Cl on O's site in amorphous Ga2O3 was studied in DD-PBE0 (remark: a learned potential made the glass; not checked against measurements), where its standard deviation over sites of the Fermi level, counted upwards from the conduction band minimum, at which the ion takes two electrons and parts into a neutral O vacancy and a distant ion (charge +1) equals 0.16 eV.
the Cl_O defect in a-In-Ga-Zn-O with a cation ratio of In:Ga:Zn = 1:4:1 was studied in DD-PBE0 (remark: a learned potential made the glass; not checked against measurements; the sites that gave a value needn't be typical; some of the neutral vacancies are shallow in r2SCAN, and may ionise in a larger cell), where its standard deviation over sites of the Fermi level, counted upwards from the conduction band minimum, at which the ion takes two electrons and parts into a neutral O vacancy and a distant ion (charge +1) equals 0.24 eV.